| Formula | Case | Method | Remark | Result |
|---|---|---|---|---|
| a-SiO2 with a surface OH coverage of 4.1 per nm² | MoCl5 adsorbed on a full inhibitor layer of phenol (bound by phenol + OH* → C6H5O* + H2O; 4.1 per nm²), 1.45 nm² surface unit cell, gas-phase pressure of 10 Pa | transition-state theory on optB88-vdW//r²SCAN+rVV10 | not checked against measurements; one patch of a glass that a learned potential made; the slab has a lower form; with estimated vibrations | lg θeq for molecular adsorption at 400 °C, with no reactions considered -7.0 |
| amorphous MoO3 surface bearing 4.1 OH groups per square nanometer, a model of the native oxide on Mo metal | reaction [C6H6N]* + Ru(tmm)(CO)3 → [C6H6N]Ru(tmm)(CO)2* + CO (Ru(tmm)(CO)3 = tricarbonyl(trimethylenemethane)ruthenium) at a full inhibitor layer of aniline (bound by aniline + OH* → C6H6N* + H2O; 2.7 per nm²), less one molecule per cell,, 1.46 nm² supercell | rev-vdW-DF2//r²SCAN+rVV10 | not checked against measurements; one patch of a glass that a learned potential made | ΔE_rxn (separated reactants → adsorbed products) 0.78 eV; reaction energy including product desorption, relative to the separated reactants 0.99 eV |